| formula | space group | case | functional | remark | result |
|---|---|---|---|---|---|
| Ag₃AsSe₄ | P4̄3m, #215 | - | PBEsol | - | density of states within about 0.4 eV of the Fermi level 0.484 states/eV per atom |
| HfVGa | P4/nmm, #129 | (100) slab, 9.2 Å thick film | LDA | - | density of states within about 0.2 eV of the Fermi level 1.111 states/eV per atom |
| Pt₄SSe₆Te | Cm, #8 | neutral selenium vacancy (site 4 of 6), simulation box of 24 atoms | r2SCAN+rVV10 | - | mean outward shift of the defect site's first shell of neighbours 0.035 Å; largest shift of a host atom 0.075 Å |
| 6R-TaSe₂ | R3m, #160 | bismuth atom occupying a selenium lattice site (site 1 of 4), 1/16 substitution | HSE06+D3(BJ) | - | substitution energy 1.63 eV |
| VMoNbS₆ | - | neutral sulfur vacancy (next to 1 Nb and 2 V) in a sheet, simulation box of 27 atoms | r2SCAN+rVV10 | doubtful: the moment doesn't fit the electron count, so bands are partly filled on this k-mesh | net spin moment of the cell 3.125 μB; largest spin moment on one atom 0.748 μB |
| BaSrZn2SiSn | P3m1 | (11-20) surface, 4.4 Å film | vdW-DF2 | - | ionization potential 2.67 eV |
| Cd₃O₂S | Cc, #9 | - | PBEsol | - | bulk modulus 87 GPa |
| Ag3NO3Se | R3c | Sb substituting for Se, 1 in 4 | HSE06 | doubtful | net spin moment of the cell 0.250 μB; largest spin moment on one atom 0.086 μB |
| Ba₂Au₆Ge₃ | P6̄2m, #189 | - | PBEsol | - | bulk modulus 72 GPa |
| NdSF | P4/nmm | - | MS0 | - | magnetic moment 1.00 μB/atom |
| ZrNbAlC | P-6m2 | (11-20) surface, 7.9 Å film | HSE06 | - | work function 3.16 eV |
| AuCuSeS3 | P21/m | - | HSE06 | - | calculated smallest direct gap 1.665 eV |
| CaRu2O6 | P-31m | (11-20) surface, 10.4 Å film | r2SCAN | - | electron affinity 5.08 eV |
| CuGaSn₃O₈ | Cm, #8 | neutral oxygen vacancy (site 6 of 6), 26-atom supercell, referenced to the pure elements | HSE06 | doubtful: it includes the strain energy of another functional's geometry | formation energy 3.82 eV |
| In₅AlAs₃Sb₃ | P3m1, #156 | neutral antisite antimony on the arsenic sublattice (site 2 of 3), 36-atom supercell, referenced to the pure elements | PET-OMat-S (machine-learned potential) | - | formation energy 0.23 eV |
| Y₃Au₂Al₃ | P6̄2m, #189 | - | PBEsol | - | formation energy -0.63 eV/atom |
| BaAgCuS₂ | Cmme, #67 | - | LDA | - | volume 20.4 Å³/atom |
| Pd₄AgSn | C2/m, #12 | (100) slab, 16.8 Å thick film | r2SCAN+D3(BJ) | - | work function 4.46 eV |
| Ti2C | P-62m | - | r2SCAN | - | density of states within about 0.4 eV of the Fermi level 0.627 states/eV per atom |
| Nb₂Co₃Sn | P6₃/mmc, #194 | - | PBEsol | - | bulk modulus 220 GPa |
| MgHf₅Ir₆ | C2/m, #12 | iron atom occupying an iridium lattice site (next to 6 Hf, 4 Ir and 2 Mg), 1/12 substitution | PBEsol | - | substitution energy 1.14 eV |
| CaAu₂GaAl | - | slab cut parallel to the (100) plane, approximately 8 Å thick, with In on the outermost Al sites | MS-B86bl | - | density of states within about 0.2 eV of the Fermi level 0.531 states/eV per atom |
| BaMo6Te6 | P-6 | Sb substituting for Mo (site 1 of 2), 1 in 12 | r2SCAN | - | lattice constant a 9.720 Å; lattice constant c 4.598 Å; mean distance from the doped site to its 10 nearest neighbours 2.901 Å; change in volume per atom 1.344 % |
| Fe3Ni | Fm-3m | - | LDA | - | magnetic moment 1.96 μB/atom |